DFT results

formula  space group  theory  remark  result  experiment
tetragonal Co2Be  I4/mcm  DFT-PBEsol  -  largest site-resolved magnetic moment 1.31 μB; saturation magnetization 1.05 T; modulus of the electron spin polarization P(EF) 58 %; energy of the lowest non-ferromagnetic order relative to the ferromagnetic state 55 meV per magnetic atom  -
trigonal NiCr2ZrO6  P-3m1  r2SCAN+U  the magnetic order is undecided  largest site-resolved magnetic moment 2.43 μB; saturation magnetization 0.73 T; energy of the lowest non-ferromagnetic order relative to the ferromagnetic state 0.0 meV per magnetic atom  -
orthorhombic CuPtO2  Cmme  r2SCAN+U  -  largest site-resolved magnetic moment 0.65 μB; saturation magnetization 0.00 T; energy of the lowest non-ferromagnetic order relative to the ferromagnetic state -18.9 meV per magnetic atom  -
monoclinic Cu10Fe2Sc11ZrO25N  Pm  r2SCAN+U  -  largest site-resolved magnetic moment 3.69 μB; saturation magnetization 0.00 T; energy of the lowest non-ferromagnetic order relative to the ferromagnetic state -340 meV per magnetic atom  -
hexagonal La4Cu3WO12  P63/mmc  r2SCAN+U  the magnetic order is undecided  largest site-resolved magnetic moment 0.63 μB; saturation magnetization 0.04 T; energy of the lowest non-ferromagnetic order relative to the ferromagnetic state -39 meV per magnetic atom  -
monoclinic NiTiSiO5  C2/m  r2SCAN+U  -  largest site-resolved magnetic moment 1.70 μB; saturation magnetization 0.00 T; energy of the lowest non-ferromagnetic order relative to the ferromagnetic state -2 meV per magnetic atom  -
rhombohedral EuNi3N3  R-3  r2SCAN+rVV10  the magnetic order is undecided  largest site-resolved magnetic moment 6.88 μB; saturation magnetization 0.47 T; modulus of the electron spin polarization P(EF) 35 %; energy of the lowest non-ferromagnetic order relative to the ferromagnetic state 0.0 meV per magnetic atom  -
tetragonal LaFeGeH  P4/nmm  DFT-PBEsol  -  largest site-resolved magnetic moment 1.35 μB; saturation magnetization 0.00 T; modulus of the electron spin polarization P(EF) 0.00 %; energy of the lowest non-ferromagnetic order relative to the ferromagnetic state -44 meV per magnetic atom  -
rhombohedral LaYb2N3  R-3m  DFT-r2SCAN  -  largest site-resolved magnetic moment 0.83 μB; saturation magnetization 0.00 T; modulus of the electron spin polarization P(EF) 0.00 %  -
tetragonal SrMn2GaGe  I4mm  DFT-r2SCAN  -  largest site-resolved magnetic moment 3.90 μB; saturation magnetization 0.00 T; modulus of the electron spin polarization P(EF) 0.00 %; energy of the lowest non-ferromagnetic order relative to the ferromagnetic state -148 meV per magnetic atom  -
tetragonal NiFe2O4  P4122  DFT-HSE06  -  largest site-resolved magnetic moment 3.98 μB; saturation magnetization 0.32 T; energy of the lowest non-ferromagnetic order relative to the ferromagnetic state -198 meV per magnetic atom  NiFe2O4 (inverse spinel, Fd-3m): ordered moment 4.86 μB (for Fe, tetrahedral A site, neutron diffraction); NiFe2O4 (spinel, Fd-3m): saturation magnetisation 0.34 T (saturation)
Cu2ZrO4  P-1  DFT-r2SCAN  -  largest site-resolved magnetic moment 0.60 μB; saturation magnetization 0.00 T; energy of the lowest non-ferromagnetic order relative to the ferromagnetic state -52 meV per magnetic atom  -
MnCr2Te4  Fd-3m  r2SCAN+rVV10  -  largest site-resolved magnetic moment 4.28 μB; saturation magnetization 0.68 T; modulus of the electron spin polarization P(EF) 100 %; energy of the lowest non-ferromagnetic order relative to the ferromagnetic state 24.7 meV per magnetic atom  -
tetragonal Sr4Ti3VN8  P4mm  revTPSS  -  largest site-resolved magnetic moment 0.48 μB; saturation magnetization 0.00 T; modulus of the electron spin polarization P(EF) 0.00 %; energy of the lowest non-ferromagnetic order relative to the ferromagnetic state -53 meV per magnetic atom  -
Ba2As  I4/mmm  r2SCAN+rVV10  -  largest site-resolved magnetic moment 0.06 μB; saturation magnetization 0.00 T; modulus of the electron spin polarization P(EF) 0.00 %  -
triclinic YNiO(BO3)  P1  r2SCAN+U  -  largest site-resolved magnetic moment 1.66 μB; saturation magnetization 0.00 T; energy of the lowest non-ferromagnetic order relative to the ferromagnetic state -78 meV per magnetic atom  -